How well do first-principles methods describe WTe2 (Pmn21)?

### Density
| source | value | notes |
|---|---|---|
| vdW-DF3-opt2 | 9.39 g/cm³ | calculated |
| r²SCAN+D3(BJ) | 9.323 g/cm³ | calculated |
| PBE+D3(BJ) | 9.831 g/cm³ | calculated |
| r²SCAN+rVV10 | 9.23 g/cm³ | calculated |
| r²SCAN+D4 | 9.15 g/cm³ | calculated |
| optB86b-vdW | 9.32 g/cm³ | calculated |
| rVV10 | 8.986 g/cm³ | calculated |
| expt. | 9.49 g/cm³ | orthorhombic |
| expt. | 9.44 g/cm³ | orthorhombic |
| expt. | 9.43 g/cm³ | orthorhombic, 298 K |
| expt. | 9.4 g/cm³ | - |

### Formation energy
| source | value | notes |
|---|---|---|
| PBEsol | -0.107 eV/atom | calculated |
| HSE06 | -0.162 eV/atom | calculated |
| OFR2 | -0.122 eV/atom | calculated |
| PBE0 | -0.167 eV/atom | calculated |
| revPBE+D3 | -0.082 eV/atom | calculated |
| PBE | -0.096 eV/atom | calculated |
| LDA | -0.11 eV/atom | calculated |
| vdW-DF2 | 0.02 eV/atom | calculated |
| SCAN | -0.074 eV/atom | calculated |
| LAK | -0.027 eV/atom | calculated |
| BEEF-vdW | -0.051 eV/atom | calculated |
| r2SCAN | -0.12 eV/atom | calculated |
| HSE06, corrected for spin-orbit coupling | -0.142 eV/atom | calculated |
| HSE06+D3(BJ) | -0.138 eV/atom | calculated |
| expt. | -38 kJ/mol, or -0.131 eV/atom | formation enthalpy, single crystal, 298.15 K, fluorine combustion calorimetry |